Calculated properties

Q: What does GGA-PBEsol give for La$_5$As$_4$Bi in No. 166?
A: The enthalpy of formation is -1.43 eV/atom.

Task: estimate the SevenNet-l3i5 (machine-learned potential) result for La$_3$ZnN in No. 167.
Answer: enthalpy of formation -0.75 eV/atom

Q: What does PET-OMat-S (machine-learned potential) give for Pb$_3$SeTe$_2$ in No. 59?
A: The enthalpy of formation is -0.46 eV/atom.

Q: What does r2SCAN meta-GGA give for InSnBi in No. 156?
A: The enthalpy of formation is 0.17 eV/atom.

Q: What does DFT-LDA give for MgAgInS$_3$ in No. 8 (remark: doubtful: it includes the strain energy of another functional's geometry)?
A: The enthalpy of formation is -0.81 eV/atom.

Q: What does r2SCAN meta-GGA give for NaAu$_3$TiTe$_4$ in No. 215?
A: The enthalpy of formation is -0.48 eV/atom.

Q: What does HSE06 hybrid DFT give for Pd$_2$AgCuIn in No. 160 (remark: doubtful: it includes the strain energy of another functional's geometry)?
A: The enthalpy of formation is -0.08 eV/atom.

Q: What does PET-OMat-S+D3(BJ) (machine-learned potential) give for Sc$_2$BiSbTe$_6$ in No. 6?
A: The enthalpy of formation is -0.69 eV/atom.

Q: What does GGA-PBEsol give for Sc$_2$Ni$_2$Se$_7$ in No. 227?
A: The enthalpy of formation is -0.84 eV/atom.

Q: What does GGA-PBEsol give for Ba3LiZn2Cd3Ga6 in C2?
A: The enthalpy of formation is -0.34 eV/atom.

Q: What does r²SCAN+rVV10 give for Ni$_2$SeTe$_2$ in No. 2 (remark: doubtful: it includes the strain energy of another functional's geometry)?
A: The enthalpy of formation is -0.16 eV/atom.

Task: estimate the HSE06 hybrid DFT result for Si$_3$Ge$_2$Sn in No. 119.
Answer: enthalpy of formation 0.07 eV/atom

Task: estimate the GGA-PBEsol result for La$_2$AgAs in No. 63.
Answer: enthalpy of formation -0.78 eV/atom

Task: estimate the MS0 result for In$_2$Ga$_6$AsPSb$_6$ in No. 44 (remark: doubtful: it includes the strain energy of another functional's geometry).
Answer: enthalpy of formation -0.16 eV/atom

Q: What does r2SCAN meta-GGA give for Y$_4$GeBiTe$_2$ in No. 10?
A: The enthalpy of formation is -1.42 eV/atom.

Task: estimate the r2SCAN meta-GGA result for Sc5Bi3S in P63/mcm.
Answer: enthalpy of formation -1.07 eV/atom